Within r2SCAN+SOC, Al1 Ir3 V2(110) surface (P4/mmm) (d_slab = 5.9 Å) is found to have a work function φ of 4.90 eV.

Within r2SCAN+rVV10, Cd2 Cs2 Cu2 S1 Se3 (Cm) is found to have a formation energy of -0.85 eV/atom.

A copper atom occupying a silver lattice site in Ag1 Sn5 (Fmmm) (1-in-4 replacement) was studied in PBEsol, where its electronic DOS in a window of about ±0.4 eV centered on the Fermi energy equals 0.439 states/eV per atom.

Within HSE06, the (11-20) surface of Li2BaSrBi2 (P-3m1) (9.9 Å film) is found to have a theoretical minimum direct band gap of 1.051 eV.